{"formula": "vacant O site near the boundary between non-crystalline Al2O3 and non-crystalline InGaZn4O7", "case": "interface 1, depth 0.7 Å into a-Al2O3, CN(Al) = 2, CN(Zn) = 1", "xc": "TASK", "remark": "one site in one model; shallow levels aren't counted; includes a wider rearrangement of the stack; a lower structure may be missing", "stable charge across the gap of amorphous InGaZn4O7 [e]": 2}
{"formula": "O vacancy with 2 added F atoms near the amorphous HfO2/amorphous InGaZn4O7 interface", "case": "6.7 Å deep in a-InGaZn4O7, measured from interface 1", "xc": "HSE06", "remark": "one site in one model; shallow levels aren't counted; a nearby site is lower; a lower state of another sort isn't counted", "stable charge across the gap of amorphous InGaZn4O7 [e]": 0.00}